Calculated properties

Q: What does RPBE give for GaSb (No. 216) (under equibiaxial tensile strain in the (110) plane, relaxed along the normal)?
A: The average in-plane true stress at 0.8% biaxial strain is 0.70 GPa, the average in-plane true stress at 2% biaxial strain is 1.71 GPa, the average in-plane true stress at 4% biaxial strain is 3.14 GPa, the average in-plane true stress at 6% biaxial strain is 4.31 GPa, the average in-plane true stress at 8% biaxial strain is 5.23 GPa and the average in-plane true stress at 10% biaxial strain is 5.88 GPa.

Q: What does ωB97M-V/SMD//B3LYP-D4 give for the aqueous oxidation of the Si-Si bond of SiH3-SiH3 (a cluster model of silicon) by Br2 (3 further explicit waters, etchant at 1 mol/L, one-step oxidation) (remark: this method missed its lab check)?
A: The ΔEel(separated reactants → reactant complex) is -20.1 kJ/mol, the electronic energy of the transition state relative to the separated reactants (Si-O forms, Si-Br forms, Si-Si breaks and Br-Br breaks) is 46.4 kJ/mol and the E_elec(PC) rel. to isolated reactants is -347.4 kJ/mol.

Task: estimate the optB86b-vdW on r2SCAN geometries result for dissolved Ca in NbSi2 (P6222) (rich limits set by the pure elements or spontaneous vacancies, ignoring other compounds) (remark: the same calculation in r2SCAN missed its lab check).
Answer: Q (V_Si mechanism, equilibrium, Nb-rich, from the most stable site) 2.09 eV and Q (V_Si mechanism, equilibrium, Si-rich, from the most stable site) 4.78 eV

Task: estimate the RPBE result for F migration by the interstitial mechanism in Co (P63/mmc) (ferromagnetic, at the highest saddle for diffusion in three dimensions, F next to 7 Co) (remark: rough, from a coarse k-mesh).
Answer: Ω_rel 16.4 Å3

Q: What does collision-limit rate theory on ωB97M-V//ωB97X-D3(BJ) give for the reaction of GaF₃ with CH₃CH₂OH to form Ga(CH₃CH₂O)F₂ and HF in the gas phase (remark: this method missed its lab check on rates; no saddle was found, and the real rate may be far lower; the pair may be trapped as a complex)?
A: The log10 per-collision reaction probability (upper bound, 100 °C, high-pressure limit) is -2.6, the log10 per-collision reaction probability (upper bound, 200 °C, high-pressure limit) is -2.2, the log10 per-collision reaction probability (upper bound, 300 °C, high-pressure limit) is -2.0 and the log10 per-collision reaction probability (upper bound, 400 °C, high-pressure limit) is -1.8.

Q: What does r2SCAN on r2SCAN+rVV10 geometries give for a surface O atom (bonded to 3 Hf, and to Ta of the adsorbate; 1.3 Å below the adsorbate-free surface's top heavy atom) beside the adsorbed product of the step O-H* + Ta(NtBu)(NEt2)3 → O-Ta(NtBu)(NEt2)2* + HNEt2 on hydroxylated monoclinic HfO2(-111), with 2.3 terminal OH and 2.3 bridging OH per nm² (coverage 0.76 per nm²) (remark: the product may have lower forms)?
A: The net Bader charge of the oxygen atom in the ground state is -1.35 e and the Bader charge on core-ionised O, counting the hole's positive charge is -0.84 e.

Q: What does HSEsol give for a beryllium-vacancy complex (V_C–Be_C) in cubic diamond (C) (ground-state configuration in each charge state)?
A: The P_min (q = 0), lowest principal value of the elastic dipole tensor Pij (P > 0 for expansion) is -17.3 eV, the P2 (q = 0), elastic dipole tensor eigenvalue with P1 ≤ P2 ≤ P3 (positive for expansion) is 8.8 eV and the maximum eigenvalue of the elastic dipole tensor Pij for q = 0 (positive = expansive) is 8.8 eV.

Q: What does a collision-limit estimate on CCSD(T)//PBE0-D3(BJ) give for the gas-phase reaction TaCl2 → TaCl + Cl (remark: not checked against measurements; a ground state's spin is unsure; spin-orbit coupling is treated only roughly; a large T1 diagnostic; the program warned about an electronic state)?
A: The log10 of an upper bound on the high-pressure rate constant in s⁻¹ at 200 °C is -40.6, the log10 of an upper bound on the high-pressure rate constant in s⁻¹ at 300 °C is -30.7 and the log10 of an upper bound on the high-pressure rate constant in s⁻¹ at 400 °C is -23.7.

Task: estimate the r2SCAN meta-GGA result for an O atom (bonded to 3 In and 1 Ga; 2.92 Å from the defect) at an O vacancy with one H 3.1 Å away (charge -1; as H on metal; the missing O was bonded to 4 In; the metals nearest to the vacant site are In at 1.7 Å, In at 1.9 Å, In at 2.2 Å, In at 3.1 Å and In at 3.7 Å) in amorphous In-Ga-Zn oxide (In:Ga:Zn = 10:1:1) (remark: not checked against measurements; a learned potential made the glass; it may ionize in a larger cell; metals trap two of the electrons, and in HSE06 such forms are almost never as stable as charge +1; without the cell's charged background, about 0.2 eV higher per unit of positive charge; with the core hole its sign may differ).
Answer: initial-state O 1s core-level shift (CLS) from the mean O binding energy in the defect-free film 0.24 eV and initial-state oxygen 1s core-electron binding energy minus that of the same atom without the defect -0.07 eV

Task: estimate the CCSD(T)//ωB97X-D3(BJ) result for the gas-phase dissociative ionization e⁻ + TeH(SMe) → TeH + SMe⁺ (rearranged) + 2 e⁻ (remark: not checked against measurements).
Answer: thermochemical threshold Eth(0 K) 9.90 eV

Q: What does r2SCAN-D4/SMD//B3LYP-D4 with no outer waters give for the aqueous conversion of [MoO(H2PO4)(OH)2(H2O)2] (distorted octahedral, doublet, ligand bound by 1 phosphoryl O, protonated at phosphoryl O ×2) to [MoO(H2PO4)(OH)2(H2O)] (square pyramidal, doublet, ligand bound by 1 phosphoryl O, protonated at phosphoryl O ×2) (balanced by liquid water; ligand, in any protonation state: phosphate) (remark: not checked against measurements)?
A: The Gibbs energy change under standard-state conditions at 25 °C is 4.9 kJ/mol.

Q: What does rev-vdW-DF2 give for the surface reaction NH₃(ads) + I(ads) → NH₂(ads) + HI(ads) on Co/Si-terminated CoSi₂(110)?
A: The r(N···H) of the scissile bond in the transition structure is 2.17 Å, the H–I distance in the transition state, forming bond is 1.66 Å, the modulus of the imaginary harmonic frequency of the transition structure on a rigid slab is 93 cm-1, the Bader charge on the adsorbate in the transition state (net) is -0.58 e and the ΔZPE‡ (forward) is -0.19 eV.

Task: estimate the optB88-vdW//rev-vdW-DF2 result for Al(CH₃)₂Cl* + RuF₅* → Al(CH₃)₂ClF* + RuF₄* on RuAl(110) (Al/Ru termination) (remark: this method puts whole depositions too far uphill; an adsorbate has partly split).
Answer: reaction energy for separately adsorbed reactants and products -1.20 eV

Task: estimate the HSE06 hybrid DFT result for interstitial H in amorphous Sn-Zn oxide (Sn:Zn = 1:1) (mean over 5 sites with 2 Zn around the site) (remark: a learned potential made the glass; not checked against measurements; in r2SCAN it would probably ionise first at some sites).
Answer: lowest Em for one H jump from metal to metal, charge -1 0.73 eV

Q: What does HSE06 hybrid DFT give for the gallium–fluorine complex (Ga_Zr–F_O) in monoclinic O₂Zr (No. 14) (charge +1, spin 1/2, on the O site with 3 Zr at a mean 2.09 Å, about C1 symmetry, nucleus: F with 2 Zr at 2.10 to 2.12 Å and 1 Ga at 2.40 Å, part of the defect, 2.78 Å from the atom with the most spin) (remark: a lower, rearranged state exists)?
A: The ∫(ρ↑ − ρ↓) dV over the atom's Voronoi cell is 0.000 electrons and the l = 1 component of the spin population in the atom's PAW sphere is 0.001 electrons.

Q: What does r2SCAN molecular dynamics give for one impact of a neutral 25 eV Xe atom on initially clean Si(100)-p(2×2) buckled-dimer surface with F at a coverage of 13.5 × 10¹⁴ cm⁻² (polar angle 0°, aim 0.1 Å from highest Si, trajectory clearing an F at 0.8 Å above the top by 1.30 Å and an F at 0.6 Å above the top by 1.50 Å, T_slab = 0 K) (remark: the slab is thin for this impact; one trajectory, not a mean)?
A: The largest depth attained by Xe along the inward normal from the uppermost host atom (negative above it) is -0.62 Å.

Task: estimate the r2SCAN+rVV10 result for tetragonal (P42/nmc) HfO2 with Mg on 6.25% of the cation sites and W on 6.25% of the cation sites (stress-free, one quasi-random Hf28Mg2W2O64 cell) (remark: this method missed its lab check; the tetragonal cell is distorted, and is tetragonal only on average; linear only in small fields).
Answer: mean static relative permittivity at constant strain 41.8, smallest principal static relative permittivity, strain-clamped 18.6, intermediate principal static dielectric constant at constant strain 46.9 and highest principal static relative permittivity at constant strain 59.9

Q: What does DD-RSH-CAM give for Rh on Zn's site in Zn4SeS3 (P-43m) (an ordered alloy) (remark: less sure for a partly filled d or f shell; a charge may not be stable)?
A: The (2+/+) defect level above the top of the valence band is 0.10 eV and the (2+/+) defect level below the bottom of the conduction band is 3.61 eV.

Q: What does DFT (PBEsol) give for Os (No. 194) (shear plane (0001), shear direction [11̄00], remaining stresses zero)?
A: The τ_true at shear strain γ = 14% is 23.9 GPa.

Task: estimate the r2SCAN+rVV10 result for polar o-Hf₀.₇₅Zr₀.₂₅O₂ with 3.12% of the cations replaced by Ba and 1.56% of the O sites left vacant as compensation (0 GPa, one Hf₂₃Zr₈BaO₆₃ quasirandom supercell, spatially uniform +P to −P switching, tetragonal pathway).
Answer: volume per cation at the transition state 33.84 Å3 and computed E_gap (at the transition state) 4.3 eV

Q: What does rev-vdW-DF2 give for Nb substituting for one Ru atom at a depth of 4.6 Å in Ru(101̄0) (remark: this method missed its lab check on pure metals)?
A: The substitutional formation energy E_form (Nb supplied by solid niobium, Ru removed to solid ruthenium) is -0.59 eV.

Q: What does harmonic transition-state theory on r2SCAN+rVV10//rev-vdW-DF2 give for AlH₂I* dissociating to AlH₂* + I* on Al/Cu-terminated θ-CuAl₂(101) (remark: the same calculation in rev-vdW-DF2 missed its lab check on barriers; the saddle has no imaginary mode on a rigid slab)?
A: The log10 of the forward rate constant in s⁻¹ at 200 °C is 13.0, the log10 of the forward rate constant in s⁻¹ at 300 °C is 13.1, the log10 of the forward rate constant in s⁻¹ at 400 °C is 13.1, the base-10 logarithm of the per-site reverse rate constant in s⁻¹ at 300 °C and unit coverages is 10.4 and the log10 of the reaction probability per incident gas molecule at 300 °C is 0.0.

Task: estimate the HSE06 (partly with r2SCAN force constants) + T-matrix and Boltzmann transport result for an arsenic interstitial (Asᵢ) in monoclinic Ga₂O₃ (defect charge +5, conc. 1E20 cm-3, temp. 300 K, relaxation-time approx., w/o free-carrier scattering) (remark: the same calculation in r2SCAN missed its lab check on dopants that give free carriers; the defect's scattering is probably a little low).
Answer: frequency up to which the spectral thermal conductivity integrates to 50% of κ_lat 1.6 THz and phonon mean free path Λ corresponding to a normalized cumulative thermal conductivity of 50% 110 nm

Q: What does r2SCAN meta-GGA give for an O atom (bonded to 3 In and 1 Ga; 3.27 Å from the defect) at an O vacancy (charge 0; the missing O was bonded to 4 In; nearest metals In at 1.6 Å, In at 2.2 Å, In at 2.2 Å, In at 2.6 Å and In at 3.6 Å) in a-In-Ga-O (cation ratio In:Ga = 2:1) (remark: such values missed their lab check; a learned potential made the glass; the sign means little, as η is near 1)?
A: The ¹⁷O quadrupole coupling C_Q (eQV_zz/h) is 0.83 MHz and the electric-field-gradient (EFG) asymmetry η is 0.99.

Task: estimate the PBEsol on rescaled r2SCAN geometries result for an unsupported (110) film with a thickness of 2.27 nm, made of MoSi₂ (No. 139) (thickness of 10 atomic planes) (remark: not checked against measurements).
Answer: per-atom excess energy E_exc vs. bulk (0 K) 0.180 eV/atom and effective surface energy γ_eff at 0 K (excess energy per nominal area) 2.45 J/m^2

Q: What does r2SCAN meta-GGA give for an unsupported (110) film with a thickness of 1.14 nm, made of Cu (No. 225) (9 atomic planes, ordered array of 5.5 F adatoms per nm² on the upper surface, at 300 K, current flow in the [001] direction) (remark: not checked against measurements)?
A: The ballistic conductance per unit width for a Fermi level shift of -0.2 eV is 10.4 G₀/nm, the ballistic conductance per unit width for a Fermi level shift of -0.1 eV is 11.0 G₀/nm, the ballistic conductance per unit width for a Fermi level shift of +0.1 eV is 11.3 G₀/nm and the ballistic conductance per unit width for a Fermi level shift of +0.2 eV is 11.4 G₀/nm.

Q: What does HSE06 hybrid DFT give for the nitrogen–nitrogen complex (Nᵢ–N_C) in 4H-CSi (No. 186) (at the k site of the C sublattice, magnetization 1 μB (charge state +1) and 0 μB (charge state 0), metastable geometry in charge state 0) (remark: it has rearranged away from the named sites)?
A: The ΔQ (+1/0) is 2.44 amu^½ Å and the largest single-atom relaxation between charge states +1 and 0 is 0.34 Å.

Task: estimate the DFT-LDA result for a two-layer HfSSe on HfS₂ heterostructure in the AbC CaB stacking, with Se-Hf-S sequence from the bottom in the top layer (stacking listed bottom to top, anions in uppercase, layers strained to a common in-plane lattice constant) (remark: not checked against measurements).
Answer: bilayer energy minus that of the AbC AbC stacking sequence 77.29 meV per unit cell, interlayer distance between facing atomic planes 3.458 Å and potential step (top vacuum minus bottom vacuum) 83.7 mV

Q: What does r2SCAN ΔSCF on r2SCAN+rVV10 geometries give for an O atom (in HO3Ru; bonded to H and Ru, and to Ge of the surface) of reacted RuO4 (split into GeHO3Ru (with GeH from the slab, on Ge) and O (on Ge)) on Ge(100)-(2×1), with one H on each dimer atom (coverage 0.78 per nm²) (remark: not checked against measurements; other products may be lower)?
A: The ΔBE_initial(O 1s) vs. O bonded to Ru in RuO₄(g) is -1.77 eV.

Task: estimate the collision-limit rate theory on CCSD(T)//ωB97X-D3(BJ) result for the ligand redistribution ScBr₃(g) + SiH(CH₃)₃(g) → ScHBr₂(g) + SiBr(CH₃)₃(g) (remark: not checked against measurements; no saddle was found, and the real rate may be far lower).
Answer: upper bound on log10(k∞/cm³ molecule⁻¹ s⁻¹) at 100 °C -25.2, upper bound on log10(k∞/cm³ molecule⁻¹ s⁻¹) at 200 °C -21.6, upper bound on log10(k∞/cm³ molecule⁻¹ s⁻¹) at 300 °C -19.3 and upper bound on log10(k∞/cm³ molecule⁻¹ s⁻¹) at 400 °C -17.6

Q: What does HSE06 ΔSCF on r2SCAN geometries give for the vacancy–lanthanum complex (V_O–La_Zr) in ordered Hf₀.₅Zr₀.₅O₂ (No. 7) (polar orthorhombic phase, Hf and Zr in alternate (001) planes, charge -1, on the O site with 2 Zr at 2.04 to 2.16 Å and 1 Hf at 2.13 Å, atom: Zr with 6 O at 2.03 to 2.27 Å, 2.2 Å from the defect) (remark: such values missed their lab check, which had only other elements)?
A: The Zr 3d binding energy shift with respect to the pristine bulk is -1.48 eV.

Task: estimate the B3LYP-D4/C-PCM result for the second intermediate in the aqueous cleavage of the W-O bond of WO2(OH)-OWO2OH (a cluster model of WO3) by H2O2 (keeping its O-O bond) (3 further explicit waters, etchant at 1 mol/L, a path on which the metal first binds the new group; at this point: with the bond whole and a new group other than water on the metal).
Answer: W–O distance to the leaving group 1.866 Å